DFT results

Formula  Space group  Functional  Remark  Result
rhombohedral Li₃WO₃F₃  No. 146  AK13  -  computed VBM–CBM gap 5.2 eV
monoclinic In₂S₂BrI  No. 8  DFT-LDA  doubtful  direction-averaged hole mass mh (harmonic mean) 0.628 m_e
orthorhombic SnSi₃  No. 44  DFT-LDA  -  cell volume per atom 22 A^3/atom
tetragonal Ga₃Al₄P₇  No. 119  GGA-PBEsol  -  softest optical mode frequency at q = 0 (negative if unstable) 61.93 cm-1; average lattice thermal conductivity at 300 K 35.73 W m⁻¹ K⁻¹; κ_lat ⊥ c at 300 K 42.75 W m⁻¹ K⁻¹; mean κ_lat of the monoisotopic crystal at T = 300 K 36.53 W m⁻¹ K⁻¹